Simulation summary

compound & symmetry & system & functional & work function [eV] \\
\hline
NpSi(001) slab & Cmcm & outermost layer Si, subsurface 2 Np & r²SCAN & 4.03 \\
Ni2RhTe6 & P-31m & (10-12) surface, ending in half a plane of Te over Ni, 2 Te and Rh & r2SCAN+rVV10 & 4.72 \\
Ca₂Al₃Si₄(010) slab & Cmc2₁ & outermost layer Al, subsurface 2 Si & r²SCAN & 3.90 \\
Sr₂Pd₃Ge(10-11) slab & R-3m & outermost layer Sr, subsurface Pd₂Ge & r²SCAN & 1.97 \\
TiV₃O₈(100) slab & Cm & outermost layer O, subsurface V & r²SCAN & 4.71 \\
Ti₅Ga₃(10-11) slab & P6₃/mcm & outermost layer Ti, subsurface Ga & r²SCAN & 3.79 \\
PtAuIn2 & P-3m1 & (0001) surface, ending in In over Pt & r²SCAN & 3.79 \\
DyCu₄Ag(111) slab & F-43m & outermost layer Dy, subsurface Cu & r²SCAN & 3.09 \\